DFT results

Task: estimate the DFT (PBEsol) result for the (11-20) surface of GaBNSb (R3m) (3.5 Å film).
Answer: surface energy σ 0.3 J/m²

Task: estimate the PET-OMAD-S (machine-learned potential) result for Pb substituting for Mo in Mo (Im-3m) (1 in 32).
Answer: substitution energy 2.3 eV

Task: estimate the PET-OMat-S (machine-learned potential) result for a neutral In vacancy defect in InGa₂AlO₆ (R3, No. 146) (vs. pure elements, 40 atoms/cell).
Answer: formation energy E_f 7.3 eV

Q: What does DFT-LDA give for K2BiPb3 (R-3m) (remark: doubtful: it includes the strain energy of another functional's geometry)?
A: The E_f is -0.3 eV/atom.